Calculated properties

At the PW91 level, CoPt2Ni(110) (Pmmm) (slab thickness = 8.6 Å) shows a density of states within about 0.2 eV of the Fermi level of 1.168 states/eV per atom, a spin polarisation near the Fermi level of -62.36 % and a largest spin moment on one atom of 1.998 μB.
At the PBEsol level, a (100) slab of AgCuIn4 (approx. thickness 10 Å, Pd instead of the outermost In) (remark: doubtful) shows a density of states within about 0.2 eV of the Fermi level of 0.289 states/eV per atom.
According to PBEsol, an isolated sheet of Hf3SnSe8 (P-3m1) (2 layers thick) has a density of states within about 0.2 eV of the Fermi level of 0.144 states/eV per atom.
At the WC level, Cr3Te(110) (Fm-3m) (slab thickness = 8.3 Å) (remark: doubtful) shows a density of states within about 0.2 eV of the Fermi level of 0.872 states/eV per atom, a spin polarisation near the Fermi level of 5.71 % and a largest spin moment on one atom of 1.941 μB.
At the PBE level, a (11-20) slab of TaN (thickness t ≈ 10 Å) shows a density of states within about 0.2 eV of the Fermi level of 0.432 states/eV per atom.
According to WC, hcp Cu(0001) (slab thickness = 16.5 Å) has a density of states within about 0.2 eV of the Fermi level of 0.340 states/eV per atom.
At the PBEsol level, rock-salt MnO(001) (slab thickness = 17.4 Å) (remark: not the ground state) shows a density of states within about 0.2 eV of the Fermi level of 0.482 states/eV per atom, a spin polarisation near the Fermi level of 24.22 % and a largest spin moment on one atom of 4.269 μB.
At the PBEsol level, In3TeSeS(11-20) (P3m1) (slab thickness = 8.3 Å) shows a density of states within about 0.2 eV of the Fermi level of 0.355 states/eV per atom.
According to r²SCAN, NbW2Mo (Cmm2) has a density of states within about 0.2 eV of the Fermi level of 0.386 states/eV per atom and a mean Fermi velocity of 7.572 10⁵ m/s.
At the revPBE level, rock-salt HfN(001) (slab thickness = 9.1 Å) shows a density of states within about 0.2 eV of the Fermi level of 0.387 states/eV per atom.
According to rSCAN, hcp Li (P63/mmc) has a density of states within about 0.2 eV of the Fermi level of 0.462 states/eV per atom and a mean Fermi velocity of 8.329 10⁵ m/s.
According to PBE, the (010) surface of WVO4 (Cmmm) (6.9 Å film) has a density of states within about 0.2 eV of the Fermi level of 0.519 states/eV per atom, a spin polarisation near the Fermi level of 33.41 % and a largest spin moment on one atom of 1.720 μB.
At the PW91 level, Hf2TiC3 (Immm) shows a density of states within about 0.2 eV of the Fermi level of 0.144 states/eV per atom.
At the PBEsol level, NiCu5 (C2/m) shows a density of states within about 0.2 eV of the Fermi level of 0.404 states/eV per atom.
According to LDA, Sn(111) (Fm-3m) (slab thickness = 10.9 Å) has a density of states within about 0.2 eV of the Fermi level of 0.532 states/eV per atom.
At the LDA level, MnFe2Ni3(001) (P2/m) (slab thickness = 18.2 Å) shows a density of states within about 0.2 eV of the Fermi level of 1.164 states/eV per atom, a spin polarisation near the Fermi level of 3.83 % and a largest spin moment on one atom of 2.797 μB.
At the LDA level, RhAl3(111) (Pm-3m) (slab thickness = 4.4 Å) shows a density of states within about 0.2 eV of the Fermi level of 0.356 states/eV per atom.
At the PBE level, WGeSi(100) (I4mm) (slab thickness = 8.1 Å) shows a density of states within about 0.2 eV of the Fermi level of 0.551 states/eV per atom.
According to PBE+D3(BJ), CuZnSe2(11-20) (R3m) (slab thickness = 7.8 Å) has a density of states within about 0.2 eV of the Fermi level of 0.541 states/eV per atom.
According to LDA, an isolated sheet of Td-WTe2 (2 layers thick) has a density of states within about 0.2 eV of the Fermi level of 0.198 states/eV per atom.
At the PBEsol level, YZrPt2 (Amm2) shows a density of states within about 0.2 eV of the Fermi level of 0.667 states/eV per atom and a mean Fermi velocity of 4.032 10⁵ m/s.
At the r²SCAN level, Ag2CuSn(100) (Pmn21) (slab thickness = 4.6 Å) (remark: doubtful) shows a density of states within about 0.2 eV of the Fermi level of 0.481 states/eV per atom.
According to PW91, TiN(110) (slab thickness = 10.4 Å) has a density of states within about 0.2 eV of the Fermi level of 0.458 states/eV per atom.
According to PBEsol, TiTaGe2Si2(100) (C2) (slab thickness = 8.6 Å) has a density of states within about 0.2 eV of the Fermi level of 0.560 states/eV per atom.